formula; space group; system; method; remark; conduction-band effective mass [m_e]; lab value
NaLi5As2; P3m1; -; GGA-PBEsol; -; 0.33; -
AgNCO; R3m; on the lattice of NaNCO; GGA-PBEsol; -; 0.68; -
AsLi2MgO8PPb; P3, trigonal; -; mBJ; -; 0.84; -
Al2InN3; Cmc2_1, orthorhombic; -1% equibiaxial strain in (001); GLLB-SC; -; 0.29; -
Rh2O3; R-3c; +1.6% biaxial strain in the (0001) plane; r²SCAN; -; 2.23; -
S8Sn3Zr; R-3m, rhombohedral; -3% [0001] uniaxial strain, lateral dimensions fixed; GGA-PBE; -; 0.45; -
KNaSbNbO6; F-43m; +3% biaxial strain in the (110) plane, other dimensions held; GGA-PBEsol; doubtful; 0.33; -
GdO3Sc; P3m1, trigonal; at the lattice parameters of GdLuO3; GGA-PBEsol; doubtful; 2.90; -
Y2InGaO6; P-6m2; +2.4% shear strain between [11-20] and [0001]; DFT-LDA; -; 0.36; -
O6Si2Zr; C222, orthorhombic; -2.4% equibiaxial strain in (001); DFT-LDA; -; 0.58; -
B1 ClLi; -; -1% equibiaxial strain in (001); GGA-PBEsol; -; 0.46; -
OZn; F-43m, cubic; +3% biaxial (111) strain at constant perpendicular cell length; GGA-PBEsol; -; 0.10; unstrained OZn (phase not stated): electron mass 0.24 m_e (single crystal, bare mass, above LO phonon frequency, Faraday effect)
Ga2AlN3; P3m1; -; GGA-PBEsol; -; 0.22; -
Al4BGaN6; Cm, monoclinic; -; GGA-PBE; -; 0.35; -
GeO4Si; P2_1, monoclinic; -; GGA-PBE; -; 0.59; -
GePbSSe; Pmc2_1, orthorhombic; -0.5% equibiaxial strain in (010); PW91; doubtful; 0.23; -
α-SeSn; -; +2.4% biaxial (100) strain at constant perpendicular cell length; DFT-LDA; -; 0.22; -
C8Si7Sn; Cm, monoclinic; -; GGA-PBEsol; doubtful; 0.35; -
AlBi2FeO6; Amm2, orthorhombic; -; WC; doubtful; 2.73; -
GeHfO8Si2; I-4m2, tetragonal; -2% equibiaxial strain in (001); GGA-PBEsol; -; 0.37; -
YScInN3; Cm; +4.5% shear strain between [001] and [010]; DFT-LDA; -; 0.35; -
Hg2Mg3S4Se; R3m, rhombohedral; -2% equibiaxial strain in (0001); PW91; -; 0.10; -
As2GeMg; Pna2_1, orthorhombic; -; PW91; doubtful; 0.07; -
CdSSeSn; Pmm2, orthorhombic; -; GGA-PBE; doubtful; 0.33; -